Task: estimate the ωB97X-D3(BJ) result for gaseous FeH(CO)4⁻ (singlet, anion of: tetracarbonylhydridoiron).
Answer: Hirshfeld charge on the Fe atom -0.19 e, Hirshfeld charge on the H atom -0.06 e, least positive Hirshfeld charge on one carbonyl ligand -0.20 e and most positive Hirshfeld charge on one carbonyl ligand -0.15 e

Task: estimate the ωB97X-D3(BJ) result for gaseous FeCpCl(CO)2⁻ (doublet, anion of: dicarbonylchloro(cyclopentadienyl)iron).
Answer: Hirshfeld charge on the Fe atom 0.02 e, Hirshfeld charge on the cyclopentadienyl ligand -0.24 e, Hirshfeld charge on the Cl atom -0.56 e, Hirshfeld charge on each carbonyl ligand -0.11 e, Hirshfeld spin population on the Fe atom 1.01 and Hirshfeld spin population on the cyclopentadienyl ligand 0.05

Q: What does ωB97X-D3(BJ) give for gaseous FeCl2 (name: iron dichloride)?
A: The Hirshfeld charge on the Fe atom is 0.51 e, the Hirshfeld charge on each Cl atom is -0.26 e, the Hirshfeld spin population on the Fe atom is 3.72 and the Hirshfeld spin population on each Cl atom is 0.14.

Q: What does ωB97X-D3(BJ) give for gaseous FeMe2 (name: dimethyliron)?
A: The Hirshfeld charge on the Fe atom is 0.52 e, the Hirshfeld charge on each methyl ligand is -0.26 e, the Hirshfeld spin population on the Fe atom is 3.88 and the Hirshfeld spin population on each methyl ligand is 0.06.

Task: estimate the ωB97X-D3(BJ) result for gaseous Fe(C4H6)(CO)3 (name: (butadiene)tricarbonyliron).
Answer: Hirshfeld charge on the Fe atom 0.00 e, Hirshfeld charge on the butadiene ligand -0.01 e, least positive Hirshfeld charge on one carbonyl ligand -0.01 e and most positive Hirshfeld charge on one carbonyl ligand 0.01 e

Task: estimate the ωB97X-D3(BJ) result for gaseous FeH(CO)3 (name: tricarbonylhydridoiron).
Answer: Hirshfeld charge on the Fe atom 0.05 e, Hirshfeld charge on the H atom -0.08 e, least positive Hirshfeld charge on one carbonyl ligand -0.01 e, most positive Hirshfeld charge on one carbonyl ligand 0.02 e, Hirshfeld spin population on the Fe atom 1.12 and Hirshfeld spin population on the H atom -0.02

Task: estimate the ωB97X-D3(BJ) result for gaseous Fe(CO)4(NCMe)⁺ (doublet, cation of: (acetonitrile)tetracarbonyliron).
Answer: Hirshfeld charge on the Fe atom 0.08 e, least positive Hirshfeld charge on one carbonyl ligand 0.13 e, most positive Hirshfeld charge on one carbonyl ligand 0.17 e, Hirshfeld charge on the acetonitrile ligand 0.32 e, Hirshfeld spin population on the Fe atom 0.91 and lowest Hirshfeld spin population on one carbonyl ligand 0.01

Task: estimate the ωB97X-D3(BJ) result for gaseous Fe(CO)4(OH2) (name: aquatetracarbonyliron).
Answer: Hirshfeld charge on the Fe atom -0.07 e, least positive Hirshfeld charge on one carbonyl ligand -0.08 e, most positive Hirshfeld charge on one carbonyl ligand 0.00 e and Hirshfeld charge on the aqua ligand 0.26 e

Q: What does ωB97X-D3(BJ) give for gaseous Fe(C4H6)(CO)3⁺ (doublet, cation of: (butadiene)tricarbonyliron)?
A: The Hirshfeld charge on the Fe atom is 0.10 e, the Hirshfeld charge on the butadiene ligand is 0.44 e, the least positive Hirshfeld charge on one carbonyl ligand is 0.13 e, the most positive Hirshfeld charge on one carbonyl ligand is 0.16 e, the Hirshfeld spin population on the Fe atom is 0.83 and the Hirshfeld spin population on the butadiene ligand is 0.10.

Q: What does ωB97X-D3(BJ) give for gaseous FeCp⁻ (quintet, anion of: (cyclopentadienyl)iron)?
A: The Hirshfeld charge on the Fe atom is -0.39 e, the Hirshfeld charge on the cyclopentadienyl ligand is -0.61 e, the Hirshfeld spin population on the Fe atom is 3.84 and the Hirshfeld spin population on the cyclopentadienyl ligand is 0.16.

Task: estimate the ωB97X-D3(BJ) result for gaseous FeI2⁺ (sextet, cation of: iron diiodide) (remark: a ground state's spin is unsure).
Answer: Hirshfeld charge on the Fe atom 0.58 e, Hirshfeld charge on each I atom 0.21 e, Hirshfeld spin population on the Fe atom 3.88 and Hirshfeld spin population on each I atom 0.56

Task: estimate the ωB97X-D3(BJ) result for gaseous FeCl (name: iron monochloride) (remark: a ground state's spin is unsure).
Answer: Hirshfeld charge on the Fe atom 0.30 e, Hirshfeld charge on the Cl atom -0.30 e, Hirshfeld spin population on the Fe atom 4.78 and Hirshfeld spin population on the Cl atom 0.22

Q: What does ωB97X-D3(BJ) give for gaseous FeCp(SiH3)(CO)⁺ (doublet, rearranged, cation of: carbonyl(cyclopentadienyl)(silyl)iron) (remark: a ground state's spin is unsure)?
A: The Hirshfeld charge on the Fe atom is 0.10 e and the Hirshfeld spin population on the Fe atom is 1.04.

Task: estimate the ωB97X-D3(BJ) result for gaseous FeCp(NH2)⁻ (quartet, anion of: amido(cyclopentadienyl)iron).
Answer: Hirshfeld charge on the Fe atom -0.01 e, Hirshfeld charge on the cyclopentadienyl ligand -0.58 e, Hirshfeld charge on the amido ligand -0.41 e, Hirshfeld spin population on the Fe atom 2.88, Hirshfeld spin population on the cyclopentadienyl ligand 0.06 and Hirshfeld spin population on the amido ligand 0.06

Q: What does ωB97X-D3(BJ) give for gaseous Fe(chd)(CO)2⁻ (doublet, anion of: dicarbonyl(1,3-cyclohexadiene)iron)?
A: The Hirshfeld charge on the Fe atom is -0.03 e, the Hirshfeld charge on the 1,3-cyclohexadiene ligand is -0.50 e, the least positive Hirshfeld charge on one carbonyl ligand is -0.25 e, the most positive Hirshfeld charge on one carbonyl ligand is -0.23 e, the Hirshfeld spin population on the Fe atom is 1.15 and the Hirshfeld spin population on the 1,3-cyclohexadiene ligand is -0.04.

Q: What does ωB97X-D3(BJ) give for gaseous FeO(OH)2⁻ (sextet, anion of: dihydroxooxoiron)?
A: The Hirshfeld charge on the Fe atom is 0.38 e, the Hirshfeld charge on the lone O on the central Fe is -0.61 e, the Hirshfeld charge on each hydroxo ligand is -0.38 e, the Hirshfeld spin population on the Fe atom is 4.01, the Hirshfeld spin population on the lone O on the central Fe is 0.65 and the Hirshfeld spin population on each hydroxo ligand is 0.17.